| compound | symmetry | case | method | result |
|---|---|---|---|---|
| tetragonal MgGeAs2 (magnesium germanium diarsenide) | I-42d, No. 122 | - | PET-OMat-S (machine-learned potential) | maximum zone-centre phonon frequency ω_max of the modelled cell 278.1 cm-1 |
| tetragonal PbGeTi2O6 | I4mm, No. 107 | - | MACE-MPA-0 (machine-learned potential) | maximum zone-centre phonon frequency ω_max of the modelled cell 831.3 cm-1 |
| monoclinic Ag3InBi2O6 | C2/m, No. 12 | - | MACE-MPA-0 (machine-learned potential) | maximum zone-centre phonon frequency ω_max of the modelled cell 498.8 cm-1 |
| tetragonal Ba4Pd8PN3Sb4 | I4mm, No. 107 | - | PET-OMat-S (machine-learned potential) | maximum zone-centre phonon frequency ω_max of the modelled cell 286.0 cm-1 |
| Zr2HfPbSi2O12 | C2 | - | SevenNet-0 (machine-learned potential) | maximum zone-centre phonon frequency ω_max of the modelled cell 1013 cm-1 |
| NaLaHfZrO6 | Cm | - | r2SCAN meta-GGA | maximum zone-centre phonon frequency ω_max of the modelled cell 801.6 cm-1 |
| AlB2-type tantalum diboride | - | - | PET-MAD-S 1.6 (machine-learned potential) | maximum zone-centre phonon frequency ω_max of the modelled cell 830.9 cm-1 |
| cubic SnSi7 | P-43m, No. 215 | - | GFN1-xTB (tight binding) | maximum zone-centre phonon frequency ω_max of the modelled cell 445.7 cm-1; mixing enthalpy (reference states: Si and Sn, both in space group Fd-3m) 32.48 meV per atom |
| NaLiCu2TiSe4 | P-42m | - | DFT (PBE) | maximum zone-centre phonon frequency ω_max of the modelled cell 366.6 cm-1 |
| LiAlTe2 | I-42d | - | MACE-MPA-0 (machine-learned potential) | maximum zone-centre phonon frequency ω_max of the modelled cell 324.4 cm-1 |
| orthorhombic Zn2SnGeO6 | Ima2, No. 46 | - | MACE-MPA-0 (machine-learned potential) | maximum zone-centre phonon frequency ω_max of the modelled cell 845.4 cm-1 |
| scheelite-type rubidium pertechnetate | - | - | DFT (PBEsol) | maximum zone-centre phonon frequency ω_max of the modelled cell 923.3 cm-1 |
| zinc-blende SiGe | - | - | DFT (PBEsol) | maximum zone-centre phonon frequency ω_max of the modelled cell 409.5 cm-1 |
| monoclinic Sc3GaBAlN6 | Cm, No. 8 | - | MACE-MPA-0 (machine-learned potential) | maximum zone-centre phonon frequency ω_max of the modelled cell 1038 cm-1 |
| B2 caesium chloride | - | - | DFT (PBEsol) | maximum zone-centre phonon frequency ω_max of the modelled cell 115.4 cm-1 |
| B3 aluminum monophosphide | - | - | DFT (PBE) | maximum zone-centre phonon frequency ω_max of the modelled cell 426.5 cm-1 |
| tetragonal BaS3 (barium trisulfide) | P-421m, No. 113 | - | DFT (PBEsol) | maximum zone-centre phonon frequency ω_max of the modelled cell 456.2 cm-1 |
| rhombohedral Cd2Al4S7O | R3m, No. 160 | - | MACE-MPA-0 (machine-learned potential) | maximum zone-centre phonon frequency ω_max of the modelled cell 435.1 cm-1; mixing enthalpy with respect to Fd-3m CdAl2O4 and Fd-3m CdAl2S4 87.98 meV per atom |
| cubic AlGa3P4 | P-43m, No. 215 | - | PBEsol+D3 | maximum zone-centre phonon frequency ω_max of the modelled cell 436.7 cm-1; mixing enthalpy with respect to F-43m GaP and F-43m AlP 2.154 meV per atom |
| monoclinic TiSi2O6 | C2, No. 5 | - | DFT (PBE) | maximum zone-centre phonon frequency ω_max of the modelled cell 1093 cm-1; mixing enthalpy with respect to P3221 SiO2 and P3221 TiO2 4.661 meV per atom |
| B4PN3 | - | ultrathin sheet | GFN1-xTB (tight binding) | maximum zone-centre phonon frequency ω_max of the modelled cell 1221 cm-1 |
| monoclinic In2AlGaN4 | Pm, No. 6 | - | GFN1-xTB (tight binding) | maximum zone-centre phonon frequency ω_max of the modelled cell 495.8 cm-1 |
| trigonal Mg2CdCl6 | P-31m, No. 162 | - | r²SCAN+rVV10 | maximum zone-centre phonon frequency ω_max of the modelled cell 317.5 cm-1 |
| Ga6Te3SeS2 | - | ultrathin sheet | DFT (PBE) | maximum zone-centre phonon frequency ω_max of the modelled cell 289.8 cm-1 |
| tetragonal Sn5Si2Ge | I-42m, No. 121 | - | GFN1-xTB (tight binding) | maximum zone-centre phonon frequency ω_max of the modelled cell 342.3 cm-1; mixing enthalpy with respect to P-4m2 SiGe3 and P-4m2 Sn3Si -95.89 meV per atom |
| orthorhombic Y4SO5 | P21212, No. 18 | - | DFT (PBEsol) | maximum zone-centre phonon frequency ω_max of the modelled cell 582.7 cm-1 |
| tetragonal ZrHfO4 | I41/a, No. 88 | - | DFT (PBEsol) | maximum zone-centre phonon frequency ω_max of the modelled cell 699.5 cm-1 |
| ZrPbH3 | Cmcm | - | PET-MAD-S 1.6 (machine-learned potential) | maximum zone-centre phonon frequency ω_max of the modelled cell 1505 cm-1 |
| zinc-blende beryllium monosulfide | - | - | DFT (PBEsol) | maximum zone-centre phonon frequency ω_max of the modelled cell 661.5 cm-1 |
| cubic HgTe (mercury(II) telluride) | F-43m, No. 216 | - | DFT (PBE) | maximum zone-centre phonon frequency ω_max of the modelled cell 121.1 cm-1 |
| tetragonal AlBN2 | P-4m2, No. 115 | - | r²SCAN+D3(BJ) | maximum zone-centre phonon frequency ω_max of the modelled cell 959.5 cm-1 |
| monoclinic NaNbO3 (sodium metaniobate) | C2/c, No. 15 | - | DFT (PBEsol) | maximum zone-centre phonon frequency ω_max of the modelled cell 768.3 cm-1 |